When Be on Hf's site in monoclinic HfO2 in P21/c (net spin 0 μB at charge 0 and 1 μB at charge -1, in a metastable form at charge -1) is calculated with DD-r2SCAN (remark: it has rearranged away from the named sites; the same atoms are lower as another defect; one charge is never the lowest (negative U); such values missed their lab check), the relaxation energy (charge -1, from the geometry of charge 0) is 4.31 eV.
We ran HISS on the V_C-V_C complex in 4H-SiC (C_k–C_k site pair, M(q = -1) = 1 μ_B, M(q = -2) = 0 μ_B) (remark: such values missed their lab check) and found that its relaxation energy (charge -1, from the geometry of charge -2) is 0.54 eV, its Huang Rhys factor (charge -1, from the geometry of charge -2) is 17, its effective phonon energy (charge -1, along the -1/-2 configuration coordinate) is 28 meV, its relaxation energy (charge -2, from the geometry of charge -1) is 0.46 eV, its Huang Rhys factor (charge -2, from the geometry of charge -1) is 11 and its effective phonon energy (charge -2, along the -1/-2 configuration coordinate) is 35 meV.
When a Tc atom occupying a Ga lattice site in InGaZnO₄ (IGZO) in P2/m, #10 (with its cations ordered, net spin 1 μB at charge +3 and 2 μB at charge +2) is calculated with DFT-r2SCAN (remark: one charge would lose its carrier to a band; from an extrapolated curve; such values missed their lab check), the relaxation energy (charge +3, from the geometry of charge +2) is 0.69 eV and the Huang Rhys factor (charge +3, from the geometry of charge +2) is 17.
We ran DFT-r2SCAN on Re_i in diamond cubic Si (μ_tot(q = 0) = 1 μB, μ_tot(q = -1) = 2 μB) (remark: the spin is unsure; such values missed their lab check) and found that its relaxation energy (charge 0, from the geometry of charge -1) is 0.02 eV, its Huang Rhys factor (charge 0, from the geometry of charge -1) is 0.68, its effective phonon energy (charge 0, along the 0/-1 configuration coordinate) is 29 meV, its relaxation energy (charge -1, from the geometry of charge 0) is 0.02 eV, its Huang Rhys factor (charge -1, from the geometry of charge 0) is 0.66 and its effective phonon energy (charge -1, along the 0/-1 configuration coordinate) is 29 meV.
When P_O in periclase (MgO) (μ_tot(q = +3) = 0 μB, μ_tot(q = +2) = 1 μB) is calculated with DFT-r2SCAN (remark: it has rearranged away from the named sites; a lower electronic state was found; one charge is never the lowest (negative U); such values missed their lab check), the relaxation energy (charge +3, from the geometry of charge +2) is 2.42 eV and the relaxation energy (charge +2, from the geometry of charge +3) is 3.03 eV.
We ran DFT-r2SCAN on Ga_Hf in ZrHfO4 in No. 7 (μ_tot(q = -2) = 1 μB, μ_tot(q = -3) = 0 μB) (remark: one charge is never the lowest (negative U); the same atoms are lower as another defect; from an extrapolated curve; such values missed their lab check) and found that its relaxation energy (charge -3, from the geometry of charge -2) is 0.82 eV and its Huang Rhys factor (charge -3, from the geometry of charge -2) is 31.
When Au_Si in alpha-quartz SiO2 (μ_tot(q = +1) = 2 μB, μ_tot(q = 0) = 1 μB) is calculated with DD-r2SCAN (remark: such values missed their lab check), the relaxation energy (charge +1, from the geometry of charge 0) is 1.21 eV, the Huang Rhys factor (charge +1, from the geometry of charge 0) is 48, the effective phonon energy (charge +1, along the +1/0 configuration coordinate) is 19 meV, the relaxation energy (charge 0, from the geometry of charge +1) is 1.33 eV, the Huang Rhys factor (charge 0, from the geometry of charge +1) is 49 and the effective phonon energy (charge 0, along the +1/0 configuration coordinate) is 22 meV.
When a vacancy of Ge next to interstitial F in zinc-blende SiGe in F-43m (an ordered alloy, net spin 0 μB at charge +1 and 1 μB at charge 0) is calculated with DD-r2SCAN (remark: the same atoms are lower as another defect; one charge is never the lowest (negative U); such values missed their lab check), the relaxation energy (charge +1, from the geometry of charge 0) is 0.14 eV, the Huang Rhys factor (charge +1, from the geometry of charge 0) is 10, the effective phonon energy (charge +1, along the +1/0 configuration coordinate) is 14 meV, the relaxation energy (charge 0, from the geometry of charge +1) is 0.15 eV, the Huang Rhys factor (charge 0, from the geometry of charge +1) is 10 and the effective phonon energy (charge 0, along the +1/0 configuration coordinate) is 15 meV.
We ran DD-r2SCAN on Pd_Ga in wurtzite GaN in No. 186 (μ_tot(q = +1) = 2 μB, μ_tot(q = 0) = 3 μB) (remark: such values missed their lab check) and found that its relaxation energy (charge +1, from the geometry of charge 0) is 0.45 eV, its Huang Rhys factor (charge +1, from the geometry of charge 0) is 8.9, its effective phonon energy (charge +1, along the +1/0 configuration coordinate) is 42 meV, its relaxation energy (charge 0, from the geometry of charge +1) is 0.51 eV, its Huang Rhys factor (charge 0, from the geometry of charge +1) is 10 and its effective phonon energy (charge 0, along the +1/0 configuration coordinate) is 44 meV.
We ran DFT-r2SCAN on Sb_Si in beta-Si3N4 (spin state with total moment 1 μB for defect charge 0 and 0 μB for defect charge -1, metastable form of the defect at charge 0) (remark: it has rearranged away from the named sites; one charge is never the lowest (negative U); such values missed their lab check) and found that its relaxation energy (charge 0, from the geometry of charge -1) is 0.75 eV, its Huang Rhys factor (charge 0, from the geometry of charge -1) is 10, its effective phonon energy (charge 0, along the 0/-1 configuration coordinate) is 64 meV, its relaxation energy (charge -1, from the geometry of charge 0) is 0.89 eV, its Huang Rhys factor (charge -1, from the geometry of charge 0) is 11 and its effective phonon energy (charge -1, along the 0/-1 configuration coordinate) is 73 meV.
When Ir_In in zinc-blende InP (μ_tot(q = +1) = 1 μB, μ_tot(q = 0) = 2 μB) is calculated with DD-r2SCAN (remark: the spin is unsure; such values missed their lab check), the relaxation energy (charge +1, from the geometry of charge 0) is 0.17 eV, the Huang Rhys factor (charge +1, from the geometry of charge 0) is 11, the effective phonon energy (charge +1, along the +1/0 configuration coordinate) is 14 meV, the relaxation energy (charge 0, from the geometry of charge +1) is 0.17 eV, the Huang Rhys factor (charge 0, from the geometry of charge +1) is 11 and the effective phonon energy (charge 0, along the +1/0 configuration coordinate) is 14 meV.
When W_Ga in monoclinic Ga2O3 (Ga site type: 6 × O at mean 2.00 Å, spin polarization 0 μB at q = +3 and 1 μB at q = +2) is calculated with DFT-r2SCAN (remark: such values missed their lab check), the relaxation energy (charge +3, from the geometry of charge +2) is 1.01 eV, the Huang Rhys factor (charge +3, from the geometry of charge +2) is 22, the effective phonon energy (charge +3, along the +3/+2 configuration coordinate) is 39 meV, the relaxation energy (charge +2, from the geometry of charge +3) is 1.03 eV, the Huang Rhys factor (charge +2, from the geometry of charge +3) is 22 and the effective phonon energy (charge +2, along the +3/+2 configuration coordinate) is 40 meV.